| Compound | Theory | Remark | Result |
|---|---|---|---|
| La2O3 (01-11) [P-3m1] on LaN (100) [Fm-3m] | r²SCAN+rVV10 | - | work per unit area to separate the interface into two free surfaces 0.945 J/m2; shortest interatomic distance across the interface 2.42 Å; potential step due to the interface dipole -0.151 eV |
| NbPd3 (001) [I4/mmm] on Cr2AlC (0001) [P6_3/mmc], lattice match 2 | r²SCAN+rVV10 | - | work per unit area to separate the interface into two free surfaces 5.11 J/m2; shortest interatomic distance across the interface 2.42 Å; contact potential difference Φ(NbPd3) − Φ(Cr2AlC) 0.0670 eV |
| Au (111) [Fm-3m] on Ba2ZnO3 (010) [C2/c] | r²SCAN+rVV10 | - | shortest interatomic distance across the interface 3.04 Å; potential step due to the interface dipole 2.54 eV |
| Ni (111) [Fm-3m] on Cr2AlC (0001) [P6_3/mmc] | r²SCAN+rVV10 | - | shortest interatomic distance across the interface 2.30 Å |
| PtSb (10-10) [P6_3/mmc]/Ta2O5 (110) [C2/c] interface | r²SCAN+rVV10 with HSE06 band edges | this method failed a lab check: a barrier's change between two metals on one substrate | Schottky barrier height for electrons 1.76 eV; Schottky barrier height for holes 2.93 eV |
| Nb5Se4 (110) [I4/m]/Li3NbO4 (110) [I-43m] interface | r²SCAN+rVV10 with HSE06 band edges | this method failed a lab check: a barrier's change between two metals on one substrate | Schottky barrier height for electrons 1.39 eV; Schottky barrier height for holes 4.09 eV |
| P63/mmc MoSe2(0001) on Pna21 MgGeN2(010) | r²SCAN+rVV10 with HSE06 band edges | - | valence band step from MgGeN2 to MoSe2 1.14 eV; conduction band step from MgGeN2 to MoSe2 -1.63 eV |
| Sr3P2O8 (0001) [R-3m]/GaN (10-10) [P6_3mc] junction | r²SCAN+rVV10 with HSE06 band edges | - | valence band step from GaN to Sr3P2O8 -1.67 eV; conduction band step from GaN to Sr3P2O8 2.66 eV |